VTaO4 (I41md) by HSE => E_f -2.91 eV atom⁻¹
TeF4 (P212121), Sb on Te's site by r²SCAN+rVV10, against HSE06's band edges => depth of the deepest CTL from the closest band edge 2.49 eV, donor ionization energy 3.39 eV, acceptor energy level EA measured from the top of the valence band 2.49 eV, classical capture barrier 0.45 eV, peak position of the acceptor luminescence band 1.90 eV